Calculated properties

[vdW-DF2] FePt3 intermetallic in P6_3/mmc, neutral vacant Pt site (VPt), 24-atom host supercell: density of electronic states g(E) within roughly 0.4 eV on either side of the Fermi level = 1.051 states/eV per atom, spin polarization around the Fermi energy = -30.68 %, highest spin magnetic moment among all atomic sites = 3.060 Bohr magnetons
[PBEsol] NbNiSn in P63/mmc, In substituting for Sn, 1 in 12: density of electronic states g(E) within roughly 0.4 eV on either side of the Fermi level = 0.860 states/eV per atom